DFT results

1. NH₃* on CO-precovered Rh(111), 9.9 CO nm⁻², slab area 1.01 × 10⁻¹⁴ cm² per cell: rev-vdW-DF2 minimum adsorbate–surface N–Rh distance 2.15 Å, N–H bond distance in the adsorbate 1.03 Å